Simulation summary

* Al3Li2NO4 (space group R-3m, no. 166): r2SCAN meta-GGA V/N 8.1 Å³ per atom
* MgSiZr (space group Pnma, no. 62): DFT (PBEsol) V/N 18.0 Å³ per atom